* SrNi2P2 (100) in I4/mmm, no. 139, 7.8 Å thin film: DFT (PBEsol) surface energy 1.0 J/m²
* BaAuIn3 in I4mm, no. 107, neutral Ba on the In site (4-fold site), pure-element reservoirs, 25-atom supercell: PET-MAD-S 1.6 (machine-learned potential) formation energy 0.6 eV
* Pu4S3OF4 in I-42m: DFT (r2SCAN) net magnetic moment 1.7 μB per atom
* B2PAs in I-42d, (110) surface, 8.2 Å film: PET-OMat-S (machine-learned potential) surface energy 1.7 J/m²
* In2GaP2Sb in I-4m2, no. 119: DFT (PBEsol) shear modulus (Hill average) 28.21 GPa, Young's modulus (Hill average) 73.20 GPa, elastic constant C11 103.8 GPa, elastic constant C12 30.75 GPa, elastic constant C13 46.75 GPa, elastic constant C33 85.47 GPa
* MoO2, (111) film, about 8 Å thick: DFT (PBEsol) net magnetic moment 0.7 μB per atom
* B1 scandium monoselenide (110), 15.3 Å thin film: BEEF-vdW (remark: doubtful: it includes the strain energy of another functional's geometry) surface energy 0.8 J/m²
* inverse Heusler Fe2CoGe, Rh-on-Co substitution, 1 out of 8: DFT (PBEsol) substitution energy -0.1 eV
* YAuAgIn in F-43m, no. 216: r2SCAN+rVV10 density of states within about 0.2 eV of the Fermi level 0.340 states/eV per atom, mean Fermi velocity 7.846 10⁵ m/s
* TaWSe2Te2 in P3m1, no. 156, Cl-on-Se substitution (site 2 of 4), 1 out of 12: r2SCAN+rVV10 substitution energy -0.8 eV
* MgHgO2 in C2/c, (001) surface, 8.0 Å film: HISS electron affinity 2.5 eV
* Zn3Al2Si3N8 in Pm, C substituting for N (site 6 of 8), 1 in 16: SevenNet-0 (machine-learned potential) substitution energy 1.8 eV
* ordered Si0.5Ge0.5 in P6_3mc, no. 186, Mn-on-Si substitution (site 1 of 3), 1 out of 18: hybrid DFT (HSE06) (remark: doubtful: the moment doesn't fit the electron count, so bands are partly filled on this k-mesh) computed gap between filled and empty levels 0.000 eV, net spin moment of the cell 4 μB, largest spin moment on one atom 4.026 μB
* rhombohedral holmium oxyfluoride (0001), 12.5 Å thin film: DFT (PBEsol) net magnetic moment 1.3 μB per atom
* Ti2TaRh3 in P4/mmm, no. 123, neutral Ti on the Rh site (next to 4 Rh and 8 Ti), periodic cell with 24 atoms: DFT (PBEsol) density of states within about 0.4 eV of the Fermi level 0.902 states/eV per atom
* CdSbO2Cl (110) in P2_1/m, no. 11, 13.2 Å thin film: hybrid DFT (HSE06) computed smallest direct gap 3.535 eV
* ordered PbS0.4Se0.2Te0.4 (010) in Imm2, no. 44, 6.2 Å thin film: HSEsol computed band gap 1.7 eV
* AgCuF6 (11-20) in R-3, no. 148, 10.5 Å thin film: PBEsol+U (remark: doubtful) largest spin moment on one atom 0.003 μB
* BaPdCl4 (010) in Pbcn, no. 60, 18.6 Å thin film: hybrid DFT (HSE06) computed smallest direct gap 3.163 eV
* MoP (molybdenum phosphide) in P3m1, no. 156, W-on-Mo substitution, 1 out of 18: TM density of states within about 0.4 eV of the Fermi level 0.412 states/eV per atom
* CsBr3 (cesium tribromide) in R-3m, no. 166, (11-20) face, 12.8 Å thin film: HISS+SOC electron affinity 3.9 eV
* Sr2CaIn2As4 in C2/m, no. 12: DFT (r2SCAN) computed smallest direct gap 0.631 eV
* YB4 (yttrium tetraboride) in P4/mbm, no. 127: hybrid DFT (HSE06) density of states within about 0.4 eV of the Fermi level 0.095 states/eV per atom
* AgCu3In in P-1, no. 2: DFT (PBEsol) bulk modulus 119 GPa